{"compound": "Mg1 Rh1 Ru1 Zr1", "space_group": "F-43m", "method": "PBEsol", "remark": "without LO-TO splitting", "maximum zone-center phonon frequency (no LO-TO splitting) [cm-1]": 307}
{"compound": "Ba4PBiO", "space_group": "I4mm", "method": "PBEsol", "remark": "without LO-TO splitting", "maximum zone-center phonon frequency (no LO-TO splitting) [cm-1]": 290}
{"compound": "AuAg4Al", "space_group": "Cmmm", "method": "EAM (force field)", "remark": "doubtful: it relaxed to a cell whose proportions differ from the given one's by over 8%; without LO-TO splitting", "maximum zone-center phonon frequency (no LO-TO splitting) [cm-1]": 227}
{"compound": "Co4 Ga3 Ta1", "space_group": "I4/mmm", "method": "PBEsol", "remark": "without LO-TO splitting", "maximum zone-center phonon frequency (no LO-TO splitting) [cm-1]": 261}
{"compound": "Ag2 B2 S1 Se3", "space_group": "C2", "method": "PBEsol", "remark": "without LO-TO splitting", "maximum zone-center phonon frequency (no LO-TO splitting) [cm-1]": 638}
{"compound": "C1 N2 Sc6", "space_group": "C2/m", "method": "PBEsol", "remark": "without LO-TO splitting", "maximum zone-center phonon frequency (no LO-TO splitting) [cm-1]": 545}
{"compound": "Pt7Ni4", "space_group": "P-1", "method": "PBEsol", "remark": "without LO-TO splitting", "maximum zone-center phonon frequency (no LO-TO splitting) [cm-1]": 222}
{"compound": "CuZn2Al", "space_group": "I4/mmm", "method": "PBEsol", "remark": "without LO-TO splitting", "maximum zone-center phonon frequency (no LO-TO splitting) [cm-1]": 284}
{"compound": "TiNiSi-type TiPtGe", "method": "PET-MAD-S 1.6 (machine-learned potential)", "remark": "without LO-TO splitting", "maximum zone-center phonon frequency (no LO-TO splitting) [cm-1]": 296}
{"compound": "Al2 Ir2 Ni1 Zn1 Zr3", "space_group": "Amm2", "method": "MACE-MPA-0 (machine-learned potential)", "remark": "without LO-TO splitting", "maximum zone-center phonon frequency (no LO-TO splitting) [cm-1]": 278}
{"compound": "N3 Sc2 Y1", "space_group": "Pmmn", "method": "PET-OMAD-S (machine-learned potential)", "remark": "without LO-TO splitting", "maximum zone-center phonon frequency (no LO-TO splitting) [cm-1]": 635}
{"compound": "Al1 Ga1 Pt1 Sc1", "space_group": "Cmc21", "method": "PBEsol", "remark": "without LO-TO splitting", "maximum zone-center phonon frequency (no LO-TO splitting) [cm-1]": 335}
{"compound": "Co2 In3", "space_group": "P-3m1", "method": "PET-OMat-S (machine-learned potential)", "remark": "without LO-TO splitting", "maximum zone-center phonon frequency (no LO-TO splitting) [cm-1]": 216}
{"compound": "LaRuIn", "space_group": "P-62m", "method": "PBEsol", "remark": "without LO-TO splitting", "maximum zone-center phonon frequency (no LO-TO splitting) [cm-1]": 178}
{"compound": "Pt4 Rh3 Ru2", "space_group": "C2/m", "method": "PET-MAD-S 1.6 (machine-learned potential)", "remark": "without LO-TO splitting", "maximum zone-center phonon frequency (no LO-TO splitting) [cm-1]": 224}
{"compound": "CdHg2S3", "space_group": "Cmc21", "method": "PET-MAD-S 1.6 (machine-learned potential)", "remark": "without LO-TO splitting", "maximum zone-center phonon frequency (no LO-TO splitting) [cm-1]": 287}